Computed values

compound; symmetry; system; method; shortest distance from P to the nearest P [Å]; shortest distance from P to the nearest Sc [Å]; shortest distance from P to the nearest Al [Å]; shortest distance from Sc to the nearest Sc [Å]; shortest distance from Sc to the nearest Al [Å]; shortest distance from Al to the nearest Al [Å]
scandium trialuminide (Al3Sc); Pm-3m, No. 221; P randomly substituted for Al, concentration 16% on the aluminum sublattice, 12.0 per 100 sites overall; PBEsol; 3.00; 2.58; 2.50; 3.34; 2.77; 2.72